## substitutional fluorine impurity (F_O) in amorphous In-Ga-Zn-O of composition In:Ga:Zn = 3:1:2, charge +1, as a fluoride ion, with F bonded to In at 2.14 Å, In at 2.16 Å, In at 2.26 Å
r2SCAN results
remark: a learned potential made the glass
highest local vibrational mode frequency of the defect (harmonic, frozen host): 426 cm⁻¹
AIM charge q(F) of that atom: -0.78 e

## otherwise H-covered Si(110), band of the bend of SiH bonded to three Si (6 modes per cell) at the reacting site before the step SiHCl3(g) → SiCl3* + H* (at two bonded surface atoms (bare Si and bare Si)), 1.3 nm² cell
PBEsol results
remark: not checked against measurements; rough, from few k-points
I_IR per cell (in-plane, x + y): 1600 km/mol

## freestanding ZrO2 membrane with (001) faces and 6 cation layers, derived from the polar oIII polymorph (Pca2_1), polar axis c, 1×2 cell, with 2 × (OH⁻ added on the positive face and H⁺ added on the negative face), doped with 1 Ti for Zr per 53 Å² cell, dopants in the middle layers
r²SCAN+rVV10 results
remark: not checked against measurements
average effective coordination number of Ti: 5.0
average Ti–ligand distance in the first coordination shell: 1.965 angstrom
average net Bader charge per Ti atom: 2.32 e
average change in the vectors between bonded atoms far from any dopant: 0.02 angstrom

## Ru(0001), with a quarter layer of O in hcp hollows (2×2), surface Ru atom (bonded to H and 9 Ru; 1.2 Å below the adsorbate-free surface's top heavy atom) beside intact adsorbed C2H6, coverage 0.99 per nm²
r²SCAN on r²SCAN+rVV10 geometries results
Q_Bader of Ru (ground state): 0.03 e
q_Bader(Ru) with the core hole (hole charge included): -0.25 e

## bixbyite indium oxide, Hf_In, C2-symmetric In site, charge +1, no free-carrier scattering, 1e20 defects/cm³
r²SCAN + T-matrix and Boltzmann transport results
remark: this method missed its lab check on dopants that give free carriers
κ_lat at 300 K with the defects modeled as pure mass disorder: 12.9 W/m·K

## amorphous SiBCN containing 8 atomic percent hydrogen (modeled as Si28B24N54C8H10), one Kr atom
rev-vdW-DF2 on r²SCAN+rVV10 geometries results
remark: not checked against measurements; the glass is a bond-switching model; in some cells counted from a lower form of the glass
E_sol (most stable site, vs. free gas, < 0 if bound, median of 5 cells): -0.28 eV

## structurally rearranged OH-functionalized amorphous Al2O3 surface following OH-to-Br ligand exchange at 1.8 nm⁻², reaction OH(surface) + 1/2 Br2(g) → Br(surface) + 1/2 O2(g) + 1/2 H2(g), 1.11 nm² cell
RPBE//r²SCAN+rVV10 results
remark: not checked against measurements; a rebuilt layer, which a real surface needn't reach; one patch of a glass that a learned potential made
avg. reaction energy, zero to current coverage: 1.88 eV

## triclinic ordered GeSe0.75S0.25 (P-1), Hf_Ge, an ordered alloy, on the 2i site with 1 S + 2 Se neighbours at a mean 2.53 Å
HSE06 results
remark: a lower state may be missing; a less sure level
zero-phonon energy for hole capture at a centre of charge +1: 0.77 eV
relaxation energy E_rel (hole capture, initial charge +1): 0.20 eV
mean energy of the phonons coupled to hole capture by a centre of charge +1: 26 meV
crossing-point barrier for nonradiative multiphonon hole capture by the center in charge state +1: 0.40 eV
luminescence peak if a centre of charge +1 captures a hole radiatively: 0.57 eV
emission bandwidth at 300 K for hole capture by a center of charge +1: 0.25 eV

## the aqueous equilibrium [FeCl(H2O)5]⁺ + Cl⁻ ⇌ [FeCl2(H2O)4] + H2O
r²SCAN-D4/SMD//B3LYP-D4 with no outer waters results
remark: the same calculation in ωB97M-V/SMD missed its lab check; the method's mean absolute error on like measurements is 8.8 log units
log10 of the stability constant at 25 °C: 5.8

## a single Mo adatom on monolayer 1T-HfS2
PBEsol results
remark: the same calculation in r2SCAN+rVV10 missed its lab check on barriers; assumes that the spin changes freely along the path
E_d (hopping, easiest direction): 1.553 eV

## wurtzite aluminum nitride (P63mc), Ru_Al, net spin 1 μB at charge 0 and 2 μB at charge -1
r2SCAN results
remark: the spin is unsure; such barriers missed their lab check, and real ones can be far lower
classical e⁻ capture barrier (CCD curve crossing, q_initial = 0): 0.55 eV
Marcus barrier for electron capture in charge state 0: 0.54 eV
Marcus barrier for hole capture in charge state -1: 2.12 eV

## hexagonal silicon carbide (SiC) (P63mc), interstitial Cu at the (5,3) triple Shockley stacking fault on the (0001) plane, 4H polytype, Zhdanov numbers counted towards the Si face, charge +1
PBEsol on rescaled r²SCAN geometries (VASP) results
remark: not checked against measurements; uncertain by about 0.01 eV from the potential step across the fault
ΔE_seg (most stable site in or adjacent to the polar fault vs. the side where the guest is lower in energy, < 0 if bound): 0.042 eV

## cubic cobalt aluminide (CoAl) (Pm-3m), interstitial chlorine diffusion
r²SCAN+rVV10 on rescaled r²SCAN geometries results
remark: not checked against measurements; run without spin, though r2SCAN would give the crystal moments; the small cell strains the interstitial, raising its energy; the small cell strains the saddle, raising its energy
3D migration energy barrier E_m without zero-point correction: 0.31 eV
activation energy for three-dimensional migration including r2SCAN zero-point energy: 0.30 eV

## polar Pca2₁ phase of HfO2 with 6.25 cat.% V and N on 3.12% of anion sites, stress-free, one quasi-random Hf30V2O62N2 cell, lowest unconstrained path found for polarization reversal in 32 formula units
r²SCAN+rVV10 results
remark: not checked against measurements; the saddle is unconfirmed
energy barrier for polarization reversal: 60.8 meV per formula unit

## Ta at the coincidence interface of Mo(110) with N-terminated TiN(111), one solute atom per 0.98 nm², matched at 14:13 surface cells, rotated by 0.8°, TiN strained by 0.2% and -2.7%
r2SCAN results
remark: this method missed its lab check; an idealized interface, with no sites tried inside the TiN; the fracture surfaces are metastable
Rice-Wang embrittlement energy per solute atom, signed negative for embrittlers and positive for cohesion enhancers, solute ending up on the TiN fracture surface: -1.30 eV
solute effect on work of separation, ΔW_sep per unit area, solute on the TiN cleavage surface: -0.21 J m-2

## an adlayer of NH on Si-terminated C54-TiSi2(111), 1.36 nm² cell
rev-vdW-DF2 results
remark: the surface itself rearranges
electron work function at a surface coverage of 2.2 nm⁻²: 4.12 eV
Bader net charge per adsorbed species (mean) at 2.2/nm²: -1.41 e
electron work function at a surface coverage of 4.4 nm⁻²: 3.68 eV
Bader net charge per adsorbed species (mean) at 4.4/nm²: -1.45 e
electron work function at a surface coverage of 11.0 nm⁻²: 2.84 eV
Bader net charge per adsorbed species (mean) at 11.0/nm²: -1.48 e